Computed values

WTi3C4 (I4/mmm)
functional: PBEsol
E_form: -0.78 eV/atom

VSn2TaSe8 (P2/m, #10), substitutional Te impurity at the Se site (next to 1 Sn and 2 Ta), 1 in 16
functional: r2SCAN+D3(BJ)
substitution energy E_sub: 0.64 eV